Calculated properties

With DFT-PBEsol, we obtain for a neutral niobium-on-hafnium antisite in orthorhombic AlNbHf2 in #63 (32-atom cell) a density of states within about 0.4 eV of the Fermi level of 0.922 states/eV per atom.
Calculations on substitutional barium on the potassium site in rhombohedral RhKSe2 in #166 (25% Ba) with PBEsol+DMFT yield a largest lasting moment of a d shell in the paramagnet of 0.239 μB and a largest instantaneous moment of a d shell of 1.196 μB.